Simulation summary

- Zr segregated at the Σ9 (221)[1-10] symmetric tilt grain boundary in bcc Mo, one segregated atom for every 0.89 nm² of boundary: RPBE (remark: the same calculation in r2SCAN missed its lab check) ΔE_seg for the most stable segregation site, bulk Mo substitutional reference (negative = attractive) -1.34 eV
- Zr(CH2)(CH3)Cp2 adsorbed on Si-terminated ZrSi2(021) (axes c < a < b): rev-vdW-DF2 Bader net charge Q_ads -0.68 e, change in work function due to adsorption of one adsorbate per 1.53 nm² -0.97 eV, highest-frequency harmonic mode of the adsorbate 3158 cm^-1
- gas-phase dissociation MoCpBr⁻ → MoCp⁻ + Br: ωB97M-V//ωB97X-D3(BJ) (remark: not checked against measurements) dissociation energy (T = 0 K) 4.67 eV
- cubic calcium fluoride [Fm-3m], fluorite structure, (001)[100] shear, other stress components relaxed: PBEsol (remark: not checked against measurements; in r2SCAN an instability sets in before the peak) critical engineering shear strain at the stress peak 42 %
- CH₂NH(ad) → CH₂N(ad) + H(ad) on β-Mo₂N(001) (Mo/N-terminated): RPBE//rev-vdW-DF2 energy barrier for the surface reaction from the adsorbed initial state 1.28 eV, transition-state energy relative to the gas-phase reactant -0.20 eV
- α-quartz SiO2 [P3221], B on Si's site next to C on O's site, charge -1, spin 1, about C1 symmetry, nucleus: O with 1 B at 1.47 Å and 1 Si at 1.57 Å, 2.5 Å from the atom with the most spin: PBEsol on HSE06 geometries isotropic ¹⁷O hyperfine constant A_iso -9.58 MHz, axial component of the ¹⁷O hyperfine tensor, (A∥ − A_iso)/2 -2.44 MHz, quadrupolar coupling constant χ of oxygen-17 -5.66 MHz, net unpaired spin inside the atomic Voronoi polyhedron 0.035 electrons
- pair of neutral Sc and Ba atoms in vacuum, b = 0 trajectory on the lowest electronic state found, as a function of relative translational energy: scalar-relativistic LDA (remark: not checked against measurements) r_min(E = 1000 eV) 0.610 Å, r_min(E = 3000 eV) 0.4269 Å
- RhCl(CO)₂* dissociation into RhCl(CO)* and CO* on H-precovered Rh(111) (6.0 H/nm²), slab area 1.01 × 10⁻¹⁴ cm² per cell: optB88-vdW//rev-vdW-DF2 (remark: the same calculation in rev-vdW-DF2 missed its lab check on clean surfaces' barriers; the saddle has no imaginary mode on a rigid slab; the saddle is mainly another motion than the bond's breaking) energy barrier for the surface reaction from the adsorbed initial state 0.16 eV, transition-state energy relative to the gas-phase reactant -3.19 eV, ΔΔE_TS (covered − clean, each vs. gas phase) 0.07 eV
- SnS-type SnSe monolayer, geometry optimization started from a polar phase: r²SCAN (remark: not checked against measurements) theoretical E_gap 1.48 eV
- amorphous mixed oxide of indium, gallium and zinc in the atomic proportions 1:1:2, In atom (neighbours O at 2.09, 2.12, 2.20, 2.28 and 2.40 Å; nearest metal Zn at 3.21 Å; 2.24 Å from the defect) at an O vacancy (charge +1; the missing O was bonded to 2 In and 1 Ga; nearest metals Ga at 1.8 Å, In at 2.2 Å, In at 2.2 Å, Ga at 3.3 Å and Ga at 3.5 Å): HSE06 on r2SCAN geometries (remark: a learned potential made the glass; it may ionize in a larger cell; this form is never the stable one in HSE06) l = 0 component of the spin population in the atom's PAW augmentation sphere 0.036 electrons, p-orbital spin population in the atom's PAW sphere 0.022 electrons, on-site d spin population (PAW sphere) 0.008 electrons
- amorphous mixed oxide of indium, gallium and zinc in the atomic proportions 1:2:1, H atom (neighbours In at 2.03 Å (which has 5 O); nearest O at 2.65 and 2.72 Å; H at 0.930 Å) at an O vacancy holding two H (charge +1; as H2; the missing O was bonded to 2 In, 1 Ga and 1 Zn; nearest metals Zn at 2.3 Å, In at 2.3 Å, In at 2.5 Å, Ga at 2.5 Å and In at 3.3 Å): HSE06 on r2SCAN geometries (remark: not checked against measurements; a learned potential made the glass; this form is never the stable one in HSE06) ¹H Fermi contact hyperfine coupling 238 MHz, ¹H hyperfine coupling tensor principal component (smallest in magnitude) 224 MHz, intermediate-magnitude principal value of the ¹H hyperfine tensor 228 MHz, ¹H A-tensor principal value (largest by absolute value) 260 MHz
- complex of substitutional In_B and a neighboring H adatom in an isolated h-BN monolayer: HSE06 ground-state charge for electron chemical potential at midgap 0.00 e, most positive thermodynamically stable charge 0.00 e, smallest stable q (signed) -1 e
- Ba-doped monoclinic Hf₀.₇₅Zr₀.₂₅O₂ (P21/c) with Ba on 3.12% of cation sites and charge-compensating vacancies on 1.56% of O sites, cell and ions relaxed to zero stress, single Hf₂₃Zr₈BaO₆₃ SQS cell: HSE06 (remark: not checked against measurements) mean optical dielectric constant 4.31
- Ga₂O₃ with an amorphous structure, O atom (neighbours Ga at 1.90 Å (which has 4 O), Ga at 2.00 Å (4 O), Ga at 2.12 Å (4 O), Ga at 2.14 Å (5 O); 2.28 Å from the defect) at an O vacancy (charge 0; the missing O was bonded to 3 Ga; nearest metals Ga at 1.5 Å, Ga at 1.7 Å, Ga at 2.0 Å, Ga at 2.8 Å and Ga at 3.1 Å), broadened by 1 eV, energy scale aligned to the experimental peak of ZnO: r2SCAN with a full core hole (remark: not checked against measurements; a learned potential made the glass) cross section at the 1st of 2 maxima in the O K-edge NEXAFS spectrum 1.40 Mb, σ_abs at O K-edge peak 2 of 2 0.77 Mb
- bare Ag(111) surface, ordered monolayer of the thiol C6H5F9S (R-SH → RS* + ½ H2, R = 1H,1H,2H,2H-perfluorohexyl), molecular coverage 3.47 nm⁻², 1 per periodic cell: rev-vdW-DF2 (remark: this kind of calculation missed its lab check; without the metal adatoms that real thiolates bind) monolayer height, measured from the uncoated surface's highest atom to the molecules' highest atom with H omitted 9.2 Å
- cubic copper [Fm-3m], manganese as a solute on the (100) face, one terrace-adsorbed Mn atom per 7.6 Å of ledge, on an unreconstructed vicinal (9 -1 1) face with ledges along [011] and terraces 11.4 Å across: PBEsol magnetic moment on the Mn atom 4.2 μ_B
- SiBrCl₃* dissociation to SiCl₃* + Br* over Si-terminated TiSi(210) (lattice constants b < c < a): r2SCAN+rVV10//rev-vdW-DF2 (remark: the same calculation in rev-vdW-DF2 missed its lab check) energy barrier for the surface reaction from the adsorbed initial state 0.34 eV, transition-state energy relative to the gas-phase reactant -0.33 eV
- gas-phase dissociation ZrCl2(OEt) → ZrCl2 + OEt: B2GP-PLYP-D3(BJ)//ωB97X-D3(BJ) (remark: not checked against measurements; a structure keeps a stray imaginary mode) bond dissociation energy at 0 K 5.38 eV
- gas-phase reaction W(C6H6)2 → W(C6H6) + C6H6: a collision-limit estimate on CCSD(T)//PBE0-D3(BJ) with Lindemann falloff (remark: not checked against measurements; a ground state's spin is unsure; the products need a change of spin) log10 of an upper bound on the rate constant in s⁻¹ at 300 °C, in 100 Pa of N₂ -16.7
- amorphous oxide of Ga and Zn in the atomic ratio 1:2, Ga atom (bonded to 5 O; to 4 O without the defect; 3.68 Å from the defect) at interstitial H (charge -1; as H on metal; nearest metals Ga at 1.6 Å, Zn at 1.8 Å, Zn at 2.8 Å, Ga at 2.9 Å and Ga at 2.9 Å): r²SCAN (remark: such values missed their lab check; a learned potential made the glass; usually not the lowest form at this charge) C_Q(⁷¹Ga) 15.4 MHz, electric field gradient asymmetry parameter 0.43
- Li/Ta co-substituted wurtzite AlN with cation-site fractions of 16.7% Li and 16.7% Ta, zero stress, one Al₃₂Li₈Ta₈N₄₈ special quasirandom structure (SQS), single-domain: r2SCAN+rVV10 (remark: this method missed its lab check; uncertain, as one strain is very soft) piezoelectric modulus d31 -10.1 pm/V, piezoelectric modulus d15 -1.0 pm/V
- the reaction Co(Cp)* → Co* + (Cp)* on Co/Si-terminated CoSi(100): rev-vdW-DF2 (remark: this method puts whole depositions too far uphill) reaction energy E_rxn, non-interacting separate adsorbates 1.63 eV
- amorphous mixed oxide of indium, gallium and zinc in the atomic proportions 2:1:1, O atom (bonded to 3 In; to 4 In without the defect; 2.84 Å from the defect) at an O vacancy holding one H (charge +1; as H on metal; the missing O was bonded to 3 In and 1 Ga; nearest metals In at 2.0 Å, Ga at 2.0 Å, In at 2.7 Å, In at 3.3 Å and Ga at 3.6 Å): LAK on r2SCAN geometries (remark: such values missed their lab check; a learned potential made the glass) ¹⁷O NMR quadrupolar coupling parameter C_Q 4.50 MHz
- gaseous CoF(NH2)⁺, quintet, cation of: amidofluorocobalt: ωB97X-D3(BJ) (remark: a ground state's spin is unsure) energy of zero-point vibrations 0.709 eV, lowest harmonic wavenumber ν̃_min 76 cm^-1, harmonic wavenumber of the highest-frequency mode 3541 cm^-1